Within r²SCAN+rVV10, a top Mg atom (originally bonded to 5 O) carrying 1 SCH3 (the surface has 1 H on its O atoms) on clean MgO(100) (periodic surface cell, 1.41 nm² in area) is found to have a Mg Bader charge of 1.74 e, a net Bader charge of all ligands of -0.76 e, an outward shift of the Mg atom of 0.17 Å, a shortest surface bond of the Mg atom of 2.01 Å and a number of unbroken bonds between the Mg atom and the surface of 5.